Computed values

## titanium nitride Ti3N [R-3c, no. 167], neutral interstitial titanium, calculated in a cell of 32 atoms
HSE results
density of electronic states g(E) within roughly 0.4 eV on either side of the Fermi level: 0.482 states/eV per atom

## (001)-oriented intermetallic V11Co surface [Immm, no. 71], 12.3 Å thin film
DFT-LDA results
density of electronic states g(E) within roughly 0.2 eV on either side of the Fermi level: 1.365 states/eV per atom

## (100)-oriented intermetallic Sc4Ru3Fe surface [I4/mmm, no. 139], 6.7 Å thin film
r²SCAN results
work function Φ: 4.16 eV

## B2 rhodium aluminide, bismuth incorporated on the aluminum sublattice, on 1 of 16 sublattice sites
optB88-vdW results
density of electronic states g(E) within roughly 0.4 eV on either side of the Fermi level: 0.497 states/eV per atom

## δ-Sb2Te, silver incorporated on the antimony sublattice (site 3 of 3), with 16.7% silver
rev-vdW-DF2 results
density of electronic states g(E) within roughly 0.4 eV on either side of the Fermi level: 0.536 states/eV per atom

## Zr3InN [Cmcm], neutral In vacancy, 30-atom cell
HSE results
density of electronic states g(E) within roughly 0.4 eV on either side of the Fermi level: 0.459 states/eV per atom

## NbPdSi [Pnma], (110) surface, 8.1 Å film
r²SCAN results
work function Φ: 4.10 eV

## TbNiAl2 [Cmcm], (001) surface, 3.4 Å film
r²SCAN results
E_surf: 1.78 J/m^2

## lanthanum yttrium tantalum oxide LaY5Ta2O14 [P1, no. 1], dopants close together
GGA-PBEsol results
remark: doubtful: the reference from which the result counts may be unsound
energy change ΔE on forming the pair from isolated defects: 0.584 eV

## hafnium zirconium titanium telluride HfZrTiTe6 [Cm, no. 8], freestanding sheet, 1 layer thick
TASK results
work function Φ: 4.66 eV

## intermetallic Nb2IrRh [P4/mmm, no. 123], nickel incorporated on the rhodium sublattice, with 12.5% nickel
GGA-PBEsol results
density of electronic states g(E) within roughly 0.4 eV on either side of the Fermi level: 0.807 states/eV per atom

## lanthanum cobalt nickel phosphide LaCoNiP2 [I-4m2, no. 119], (100)-oriented surface, 7.6 Å thin film
HSE12 results
remark: doubtful
work function Φ: 4.01 eV

## β-ZnP2 [P21/c], Pb substituting for Zn (site 1 of 2), 1 in 16
SevenNet-0 (machine-learned potential) results
substitution energy E_sub: 1.56 eV

## indium tin oxide In2SnO5 [Cmcm, no. 63]
MACE-MPA-0+D3(BJ) (machine-learned potential) results
bulk modulus: 142 GPa

## delta-Pd2Al3 [P-3m1, no. 164]
GGA-PBEsol results
volume per atom: 15.8 Å3/atom

## PbSeO4 [P21/c], neutral O vacancy (site 3 of 4), 24-atom cell, from the pure elements
HSE results
energy of formation: 0.93 eV

## copper zinc telluride CuZnTe2 [P3m1, no. 156], (11-20)-oriented surface, 8.3 Å thin film
r²SCAN results
average nearest-neighbor distance: 2.531 angstrom
slab thickness d between the centres of the outermost atoms: 6.995 angstrom
closest atom–atom distance: 2.483 angstrom

## intermetallic V2MnRu3 [P4/mmm, no. 123]
GGA-PBEsol results
remark: not the ground state
density of electronic states g(E) within roughly 0.2 eV on either side of the Fermi level: 0.802 states/eV per atom
spin polarization around the Fermi energy: 22.23 %
largest atomic spin magnetic moment: 3.410 μ_B

## Ti3Se4 [P63/m], Rh substituting for Ti, 1 in 12
GFN1-xTB (tight binding) results
density of electronic states g(E) within roughly 0.4 eV on either side of the Fermi level: 2.643 states/eV per atom

## CaZnSbH [R-3m, no. 166], tellurium incorporated on the antimony sublattice, on 1 of 8 sublattice sites
DFT-LDA results
remark: doubtful: it includes the strain energy of another functional's geometry
substitution energy E_sub: 0.07 eV

## ordered In0.25Ga0.75P0.5As0.5 [Amm2, no. 38], neutral missing phosphorus atom (next to 4 Ga), 32-atom supercell, referenced to the pure elements
r2SCAN+D3(BJ)-ATM results
energy of formation: 3.94 eV

## intermetallic Ru6CoAg [P4/mmm, no. 123], gold incorporated on the silver sublattice, on 1 of 4 sublattice sites
GGA-PBEsol results
substitution energy E_sub: -0.77 eV

## (010)-oriented B3PAsSb surface [Cm, no. 8], 6.8 Å thin film
DFT-LDA results
ionization energy: 5.55 eV

## chromium silicide Cr3Si4 [I4/mmm, no. 139], (110)-oriented surface, 10.7 Å thin film
mBEEF results
calculated band gap Eg: 0.00 eV